Simulation summary

Within r2SCAN+rVV10, Au₂NaSb₂Sr [No. 164] is found to have a ρ of 7.77 g/cm^3, an E_compound − E_competing phases of 43 meV/atom, a crystal binding energy relative to isolated atoms of 3.37 eV per atom and an electronic density of states at the Fermi level N(E_F) of 0.61 per eV per atom.

Within DFT (PBE), Na₅Sb₄Sn [No. 83] is found to have a ρ of 4.53 g/cm^3, an E_compound − E_competing phases of 42 meV/atom, a crystal binding energy relative to isolated atoms of 2.23 eV per atom and an electronic density of states at the Fermi level N(E_F) of 0.41 per eV per atom.

Within DFT (PBEsol), AlMgSi [No. 62] is found to have a ρ of 2.51 g/cm^3 and an electronic density of states at the Fermi level N(E_F) of 0.28 per eV per atom.

Within r2SCAN meta-GGA, HgLi₂Sn [No. 225] is found to have a ρ of 7.44 g/cm^3, an E_compound − E_competing phases of 21 meV/atom, a crystal binding energy relative to isolated atoms of 2.06 eV per atom and an electronic density of states at the Fermi level N(E_F) of 0.30 per eV per atom.

Within vdW-DF3-opt2, Ag₂Cl₄Cs₅ [No. 139] is found to have a ρ of 4.68 g/cm^3, an E_compound − E_competing phases of 38 meV/atom and an electronic density of states at the Fermi level N(E_F) of 0.11 per eV per atom.

Within r2SCAN+rVV10, H₂K₅ [No. 166] is found to have a ρ of 1.13 g/cm^3, an E_compound − E_competing phases of 59 meV/atom, a crystal binding energy relative to isolated atoms of 1.44 eV per atom and an electronic density of states at the Fermi level N(E_F) of 0.33 per eV per atom.

GeNi₃Sb [No. 187] was studied in r2SCAN meta-GGA, where its ρ equals 8.86 g/cm^3, its E_compound − E_competing phases equals 19 meV/atom, its crystal binding energy relative to isolated atoms equals 4.32 eV per atom and its electronic density of states at the Fermi level N(E_F) equals 0.45 per eV per atom.

Within r2SCAN meta-GGA, AlHgMg₂ [No. 123] is found to have a ρ of 5.77 g/cm^3, an E_compound − E_competing phases of 114 meV/atom, a crystal binding energy relative to isolated atoms of 1.92 eV per atom and an electronic density of states at the Fermi level N(E_F) of 0.32 per eV per atom.

LiO₃TeTl [No. 160] was studied in r2SCAN meta-GGA, where its ρ equals 5.86 g/cm^3, its E_compound − E_competing phases equals 118 meV/atom and its crystal binding energy relative to isolated atoms equals 3.67 eV per atom.

Within r2SCAN+rVV10, Ga2S3 [Cmc21] is found to have a ρ of 3.69 g/cm^3, an E_compound − E_competing phases of 41 meV/atom and a crystal binding energy relative to isolated atoms of 3.83 eV per atom. As measured, Ga2S3 (Cc) has a cohesive energy of 3.92 eV per atom (heats of formation). As measured, Ga2S3 (β) has a density of 3.63 g/cm³ (300 K).

Within HSE06 hybrid DFT, CuOPTh [No. 129] is found to have a ρ of 9.07 g/cm^3.

La₂LiN₇ [No. 2] was studied in DFT (PBE), where its ρ equals 4.11 g/cm^3, its E_compound − E_competing phases equals 155 meV/atom, its crystal binding energy relative to isolated atoms equals 5.11 eV per atom and its electronic density of states at the Fermi level N(E_F) equals 0.25 per eV per atom.

BaZnSi [P63/mmc] was studied in r2SCAN meta-GGA, where its ρ equals 4.75 g/cm^3, its E_compound − E_competing phases equals -30 meV/atom, its crystal binding energy relative to isolated atoms equals 3.19 eV per atom and its electronic density of states at the Fermi level N(E_F) equals 0.22 per eV per atom.

Within r2SCAN+rVV10, K2SrCdSb2 [Pmc21] is found to have a ρ of 4.36 g/cm^3, an E_compound − E_competing phases of -18 meV/atom and a crystal binding energy relative to isolated atoms of 2.57 eV per atom.

Within r2SCAN meta-GGA, Ge₃MnTe₄ [No. 160] is found to have a ρ of 6.07 g/cm^3, an E_compound − E_competing phases of 54 meV/atom and a crystal binding energy relative to isolated atoms of 3.14 eV per atom.

Ir₅Li₂₅Lu₆ [No. 25] was studied in r2SCAN meta-GGA, where its ρ equals 5.09 g/cm^3, its E_compound − E_competing phases equals 40 meV/atom, its crystal binding energy relative to isolated atoms equals 3.07 eV per atom and its electronic density of states at the Fermi level N(E_F) equals 0.42 per eV per atom.